| formula | symmetry | method | ΔEf [eV per atom] |
|---|---|---|---|
| AlTlSb2 (aluminum thallium antimonide) | I-42d | PBEsol | 0.03 |